Calculated properties

According to optB88-vdW, Ba2AgSb (Fm-3m) (+1.5% biaxial strain in the (001) plane) has an E_strained − E_unstrained of 3.584 meV/atom and an average in-plane stress (tensile positive) of 1.016 GPa. At the SevenNet-0 (machine-learned potential) level, La2ScAlO6 (P4/mmm) shows a lowest zone-center optical phonon frequency (negative if imaginary) of -104.2 cm⁻¹.